{"compound": "N1 Nb1", "space_group": "No. 187", "system": "germanium impurity atoms dissolved, rich limits set by the pure elements or spontaneous vacancies, ignoring other compounds", "method": "RPBE on r2SCAN geometries", "remark": "the same calculation in r2SCAN missed its lab check; this route is in doubt", "equilibrium activation energy of diffusion by N vacancies, from its most stable site (Nb-rich) [eV]": 4.99, "equilibrium activation energy of diffusion by N vacancies, from its most stable site (N-rich) [eV]": 10.25}
{"compound": "N1 V1", "space_group": "No. 187", "system": "platinum impurity atoms dissolved, rich limits set by the pure elements or spontaneous vacancies, ignoring other compounds", "method": "PBEsol on r2SCAN geometries", "remark": "the same calculation in r2SCAN missed its lab check; may not be converged with the cell's size; this route is in doubt", "equilibrium activation energy of diffusion by N vacancies, from its most stable site (V-rich) [eV]": 4.93, "equilibrium activation energy of diffusion by N vacancies, from its most stable site (N-rich) [eV]": 13.20}